DFT results

Q: What does r2SCAN+rVV10, against HSE06's band edges give for As_{Se} in K4SnSe4 (space group Pnma, #62)?
A: The distance of the deepest charge transition level from the closer band edge is 1.16 eV, the donor ionization energy is 2.06 eV and the dopant acceptor ionization energy E_A − E_V is 1.51 eV.

Q: What does r2SCAN+rVV10, against HSE06's band edges give for H_{i} in KSrPSe4 (space group P2_1/m, #11)?
A: The distance of the deepest charge transition level from the closer band edge is 1.15 eV, the donor ionization energy is 1.15 eV and the acceptor level above the VBM is 1.34 eV.

Q: What does r2SCAN+rVV10, against HSE06's band edges give for H_{i} in tetragonal rubidium hexabromotellurate?
A: The distance of the deepest charge transition level from the closer band edge is 0.99 eV, the interstitial hydrogen donor depth E_C − E_D is 0.99 eV and the acceptor level above the VBM is 2.09 eV.

Q: What does r2SCAN, against HSE06's band edges give for H_{i} in BaNiO2 (space group Cmcm, #63)?
A: The distance of the deepest charge transition level from the closer band edge is 1.32 eV, the donor ionization energy is 1.36 eV and the H_i acceptor level above the VBM is 1.36 eV.

Q: What does r2SCAN, against HSE06's band edges give for Pb_{Bi} in TbBi2O4Cl (space group P4/mmm, #123) (remark: 4f levels left out)?
A: The distance of the deepest charge transition level from the closer band edge is 0.82 eV and the dopant acceptor ionization energy E_A − E_V is 0.82 eV.

Q: What does r2SCAN+rVV10, against HSE06's band edges give for H_{i} in CsI2Br (cesium bromodiiodide) (space group Pnma, #62)?
A: The distance of the deepest charge transition level from the closer band edge is 1.31 eV, the donor ionization energy is 1.51 eV and the H_i acceptor level above the VBM is 1.56 eV.

Task: estimate the r2SCAN+rVV10, against HSE06's band edges result for H_{i} in CsNaTe (space group P4/nmm, #129).
Answer: distance of the deepest charge transition level from the closer band edge 1.42 eV, donor ionization energy 1.42 eV and H_i acceptor level above the VBM 1.47 eV

Task: estimate the r2SCAN, against HSE06's band edges result for H_{i} in monoclinic lanthanum disulfide.
Answer: distance of the deepest charge transition level from the closer band edge 0.29 eV, donor ionization energy 0.29 eV and H_i acceptor level above the VBM 1.04 eV